Q: What does PBEsol (partly with r2SCAN force constants) + T-matrix and Boltzmann transport give for Sr at the Zn position in wurtzite OZn (P6₃mc, No. 186) (defect conc. 1E20/cm³, charge 0) (remark: the same calculation in r2SCAN missed its lab check; the longest shear waves are probably too slow)?
A: The mean rate of pure mass-difference scattering of phonons by defects at 0.5 THz is 0.0015 ns⁻¹ and the mean rate of pure mass-difference scattering of phonons by defects at 1 THz is 0.024 ns⁻¹.

Task: estimate the HSE06 (partly with r2SCAN force constants) + T-matrix and Boltzmann transport result for Pb on Ga's site in beta-Ga2O3 (C2/m) (octahedral Ga site, charge +1, no free-carrier scattering, 1e20 defects/cm³) (remark: the same calculation in r2SCAN missed its lab check on dopants that give free carriers).
Answer: mean rate of pure mass-difference scattering of phonons by defects at 1.5 THz 2.7 ns⁻¹, mean rate of pure mass-difference scattering of phonons by defects at 2 THz 18 ns⁻¹, mean rate of pure mass-difference scattering of phonons by defects at 3 THz 110 ns⁻¹, mean rate of pure mass-difference scattering of phonons by defects at 4 THz 54 ns⁻¹ and mean rate of pure mass-difference scattering of phonons by defects at 6 THz 29 ns⁻¹

Q: What does HSE06 (partly with r2SCAN force constants) + T-matrix and Boltzmann transport give for Ca at the Ga position in GaInO₄Zn (R3m, No. 160) (ordered host, 1×10²⁰ defects per cm³ in charge state -1, excluding free-carrier scattering) (remark: the same calculation in r2SCAN missed its lab check on dopants that give free carriers; the real, disordered material conducts heat much less well)?
A: The mean rate of pure mass-difference scattering of phonons by defects at 1.5 THz is 0.087 ns⁻¹ and the mean rate of pure mass-difference scattering of phonons by defects at 4 THz is 1.6 ns⁻¹.